{"compound": "Cs2CeSnS4", "space_group": "P2/m", "method": "r2SCAN+rVV10", "electric field gradient (EFG) V_zz at tin nuclei [×10²¹ V/m²]": 1.30, "electric field gradient asymmetry η at the tin nucleus": 0.70}
{"compound": "orthorhombic TiNiSi", "method": "DFT (r2SCAN)", "electric field gradient (EFG) V_zz at titanium nuclei [×10²¹ V/m²]": -2.23, "electric field gradient asymmetry η at the titanium nucleus": 0.00, "magnitude of the Ti quadrupole coupling constant [MHz]": 13.3, "highest-frequency Ti NQR line [MHz]": 2.86, "electric field gradient (EFG) V_zz at nickel nuclei [×10²¹ V/m²]": 1.55, "electric field gradient asymmetry η at the nickel nucleus": 0.51}
{"compound": "CsTl2WBr8", "space_group": "P2/m", "method": "r2SCAN+U+rVV10", "electric field gradient (EFG) V_zz at cesium nuclei [×10²¹ V/m²]": 4.68, "electric field gradient asymmetry η at the cesium nucleus": 0.28, "magnitude of the Cs quadrupole coupling constant [MHz]": 0.388, "highest-frequency Cs NQR line [MHz]": 0.083, "electric field gradient (EFG) V_zz at thallium nuclei [×10²¹ V/m²]": -10.5, "electric field gradient asymmetry η at the thallium nucleus": 0.67}
{"compound": "Mg5RhIr2", "space_group": "Pbam", "method": "DFT (r2SCAN)", "electric field gradient (EFG) V_zz at rhodium nuclei [×10²¹ V/m²]": 8.44, "electric field gradient asymmetry η at the rhodium nucleus": 0.35}
{"compound": "C18H16N2O2", "space_group": "Pnc2", "method": "r2SCAN+rVV10", "electric field gradient (EFG) V_zz at oxygen nuclei [×10²¹ V/m²]": -15.5, "electric field gradient asymmetry η at the oxygen nucleus": 0.08, "magnitude of the O quadrupole coupling constant [MHz]": 9.60, "highest-frequency O NQR line [MHz]": 2.88, "electric field gradient (EFG) V_zz at nitrogen nuclei [×10²¹ V/m²]": -9.71, "electric field gradient asymmetry η at the nitrogen nucleus": 0.03}
{"compound": "Ca5PoSe4", "space_group": "I4/m", "method": "r2SCAN+rVV10", "electric field gradient (EFG) V_zz at polonium nuclei [×10²¹ V/m²]": -6.75, "electric field gradient asymmetry η at the polonium nucleus": 0.00, "electric field gradient (EFG) V_zz at selenium nuclei [×10²¹ V/m²]": -1.73, "electric field gradient asymmetry η at the selenium nucleus": 0.10}
{"compound": "Sr3HoRhO6", "space_group": "R-3c", "method": "DFT (r2SCAN)", "electric field gradient (EFG) V_zz at oxygen nuclei [×10²¹ V/m²]": 8.00, "electric field gradient asymmetry η at the oxygen nucleus": 0.16, "magnitude of the O quadrupole coupling constant [MHz]": 4.95, "highest-frequency O NQR line [MHz]": 1.48}
{"compound": "Sr2La3Sn4", "space_group": "P21/c", "method": "DFT (r2SCAN)", "electric field gradient (EFG) V_zz at strontium nuclei [×10²¹ V/m²]": 3.42, "electric field gradient asymmetry η at the strontium nucleus": 0.14, "magnitude of the Sr quadrupole coupling constant [MHz]": 25.2, "highest-frequency Sr NQR line [MHz]": 4.20}
{"compound": "CuSnO(AsO4)", "space_group": "C2/c", "method": "DFT (r2SCAN)", "electric field gradient (EFG) V_zz at arsenic nuclei [×10²¹ V/m²]": 2.86, "electric field gradient asymmetry η at the arsenic nucleus": 0.74, "magnitude of the As quadrupole coupling constant [MHz]": 21.5, "highest-frequency As NQR line [MHz]": 11.7}
{"compound": "PbZrO4", "space_group": "I41/a", "method": "DFT (r2SCAN)", "electric field gradient (EFG) V_zz at oxygen nuclei [×10²¹ V/m²]": 7.87, "electric field gradient asymmetry η at the oxygen nucleus": 0.22, "magnitude of the O quadrupole coupling constant [MHz]": 4.87, "highest-frequency O NQR line [MHz]": 1.45}
{"compound": "Ba6Pd3Ag", "space_group": "P21/m", "method": "DFT (r2SCAN)", "electric field gradient (EFG) V_zz at silver nuclei [×10²¹ V/m²]": -2.46, "electric field gradient asymmetry η at the silver nucleus": 0.00}
{"compound": "Sr2ScMoO6", "space_group": "P21/c", "method": "r2SCAN+U", "electric field gradient (EFG) V_zz at strontium nuclei [×10²¹ V/m²]": -4.06, "electric field gradient asymmetry η at the strontium nucleus": 0.75, "magnitude of the Sr quadrupole coupling constant [MHz]": 30.0, "highest-frequency Sr NQR line [MHz]": 4.76, "electric field gradient (EFG) V_zz at scandium nuclei [×10²¹ V/m²]": 2.82, "electric field gradient asymmetry η at the scandium nucleus": 0.38}
{"compound": "TlMgMnCl5", "space_group": "C2/c", "method": "r2SCAN+U+rVV10", "electric field gradient (EFG) V_zz at thallium nuclei [×10²¹ V/m²]": 10.6, "electric field gradient asymmetry η at the thallium nucleus": 0.19, "electric field gradient (EFG) V_zz at magnesium nuclei [×10²¹ V/m²]": -1.20, "electric field gradient asymmetry η at the magnesium nucleus": 0.44, "magnitude of the Mg quadrupole coupling constant [MHz]": 5.79, "highest-frequency Mg NQR line [MHz]": 1.68}
{"compound": "La4RhIn3", "space_group": "P4/mmm", "method": "DFT (r2SCAN)", "electric field gradient (EFG) V_zz at rhodium nuclei [×10²¹ V/m²]": 1.55, "electric field gradient asymmetry η at the rhodium nucleus": 0.00}
{"compound": "UAuGa", "space_group": "P63/mmc", "method": "DFT (r2SCAN)", "electric field gradient (EFG) V_zz at gallium nuclei [×10²¹ V/m²]": 3.82, "electric field gradient asymmetry η at the gallium nucleus": 0.13, "magnitude of the Ga quadrupole coupling constant [MHz]": 15.8, "highest-frequency Ga NQR line [MHz]": 7.93}
{"compound": "AgSnGeS4", "space_group": "Imma", "method": "DFT (r2SCAN)", "electric field gradient (EFG) V_zz at silver nuclei [×10²¹ V/m²]": -1.34, "electric field gradient asymmetry η at the silver nucleus": 0.63, "electric field gradient (EFG) V_zz at tin nuclei [×10²¹ V/m²]": -3.42, "electric field gradient asymmetry η at the tin nucleus": 0.55, "electric field gradient (EFG) V_zz at germanium nuclei [×10²¹ V/m²]": 1.67, "electric field gradient asymmetry η at the germanium nucleus": 0.71}
{"compound": "ScBeB4", "space_group": "Pbam", "method": "DFT (r2SCAN)", "electric field gradient (EFG) V_zz at scandium nuclei [×10²¹ V/m²]": -0.68, "electric field gradient asymmetry η at the scandium nucleus": 0.02, "magnitude of the Sc quadrupole coupling constant [MHz]": 3.60, "highest-frequency Sc NQR line [MHz]": 0.771, "electric field gradient (EFG) V_zz at beryllium nuclei [×10²¹ V/m²]": -0.04, "electric field gradient asymmetry η at the beryllium nucleus": 0.61}
{"compound": "Cs2PoS2", "space_group": "Cmc21", "method": "r2SCAN+rVV10", "electric field gradient (EFG) V_zz at polonium nuclei [×10²¹ V/m²]": -229, "electric field gradient asymmetry η at the polonium nucleus": 0.13, "electric field gradient (EFG) V_zz at sulfur nuclei [×10²¹ V/m²]": 18.8, "electric field gradient asymmetry η at the sulfur nucleus": 0.12, "magnitude of the S quadrupole coupling constant [MHz]": 31.6, "highest-frequency S NQR line [MHz]": 15.8}
{"compound": "La6Ir3P", "space_group": "P21/m", "method": "DFT (r2SCAN)", "electric field gradient (EFG) V_zz at phosphorus nuclei [×10²¹ V/m²]": 1.49, "electric field gradient asymmetry η at the phosphorus nucleus": 0.11}
{"compound": "HfFe2Si2", "space_group": "I4/mmm", "method": "DFT (r2SCAN)", "electric field gradient (EFG) V_zz at hafnium nuclei [×10²¹ V/m²]": 3.05, "electric field gradient asymmetry η at the hafnium nucleus": 0.00, "magnitude of the Hf quadrupole coupling constant [MHz]": 248, "highest-frequency Hf NQR line [MHz]": 53.2, "electric field gradient (EFG) V_zz at iron nuclei [×10²¹ V/m²]": 1.60, "electric field gradient asymmetry η at the iron nucleus": 0.00}
{"compound": "ordered Zr3In0.75Ga0.25", "space_group": "P4/mmm", "method": "DFT (r2SCAN)", "electric field gradient (EFG) V_zz at gallium nuclei [×10²¹ V/m²]": -0.74, "electric field gradient asymmetry η at the gallium nucleus": 0.00, "magnitude of the Ga quadrupole coupling constant [MHz]": 3.04, "highest-frequency Ga NQR line [MHz]": 1.52}
{"compound": "ScAg2In", "space_group": "P63/mmc", "method": "DFT (r2SCAN)", "electric field gradient (EFG) V_zz at scandium nuclei [×10²¹ V/m²]": -1.40, "electric field gradient asymmetry η at the scandium nucleus": 0.00, "magnitude of the Sc quadrupole coupling constant [MHz]": 7.47, "highest-frequency Sc NQR line [MHz]": 1.60, "electric field gradient (EFG) V_zz at silver nuclei [×10²¹ V/m²]": -2.32, "electric field gradient asymmetry η at the silver nucleus": 0.00}
{"compound": "Na2CeCl6", "space_group": "R-3", "method": "r2SCAN+rVV10", "electric field gradient (EFG) V_zz at sodium nuclei [×10²¹ V/m²]": 0.22, "electric field gradient asymmetry η at the sodium nucleus": 0.00, "magnitude of the Na quadrupole coupling constant [MHz]": 0.548, "highest-frequency Na NQR line [MHz]": 0.274, "electric field gradient (EFG) V_zz at cerium nuclei [×10²¹ V/m²]": 6.17, "electric field gradient asymmetry η at the cerium nucleus": 0.00}
{"compound": "InZrSe2", "space_group": "C2/m", "method": "r2SCAN+rVV10", "electric field gradient (EFG) V_zz at indium nuclei [×10²¹ V/m²]": 9.12, "electric field gradient asymmetry η at the indium nucleus": 0.90, "magnitude of the In quadrupole coupling constant [MHz]": 170, "highest-frequency In NQR line [MHz]": 26.4, "electric field gradient (EFG) V_zz at zirconium nuclei [×10²¹ V/m²]": -3.22, "electric field gradient asymmetry η at the zirconium nucleus": 0.47}